compound & space group & system & measured & functional & remark & electron effective mass [electron masses] \\
\hline
AgSbTi2O6 & #146 & biaxial ε∥ = -1.5%, (0001) plane & - & DFT (PBE) & - & 1.25 \\
Y2CdSe4 & P3m1 & - & - & DFT (LDA) & doubtful: the gap is so narrow that the bands may be inverted & 0.73 \\
SrAl2HfO6 & #164 & - & - & rSCAN & - & 1.44 \\
CdIn2Se4 & #111 & biaxial ε∥ = +1%, (001) plane & unstrained CdIn2Se4 (α, P-42m): electron mass 0.15 m_e (300 K, thermoelectric power) & DFT (PBEsol) & - & 0.11 \\
NaLaS2 & #166 & in the NaLuS2 lattice & - & DFT (PBEsol) & - & 0.47 \\
Cd3SSe2 & #8 & under uniaxial strain of -1.5% in the [001] direction, other dimensions fixed & - & vdW-DF-C09 & - & 0.08 \\
S & #154 & - & - & r2SCAN+D4 & - & 0.65 \\
PbHfO3 & #87 & biaxial ε∥ = +3%, (001) plane & - & DFT (PBE) & - & 0.42 \\
Sc2Ge2S5 & P-3m1 & - & - & DFT (LDA) & - & 0.36 \\
Zn3CdTe4 & #186 & - & - & DFT (r2SCAN) & - & 0.11 \\
scheelite-type AgTcO4 & #88 & ε_[001] = +3%, uniaxial & - & DFT (PBEsol) & - & 1.00 \\
ZnCdTa2O7 & #74 & - & - & DFT (r2SCAN) & - & 0.34 \\
HfTe2I2 & - & 2D form & - & DFT (PBEsol) & - & 0.59 \\
ferroelectric NaNO2 & - & ε_[010] = -0.8%, uniaxial & - & DFT (r2SCAN) & - & 2.77 \\
Mo4S3Te5 & #8 & - & - & r2SCAN+rVV10 & doubtful: the gap is so narrow that the bands may be inverted & 0.61 \\
KLiTaNbO6 & #146 & - & - & DFT (PBE) & - & 0.88 \\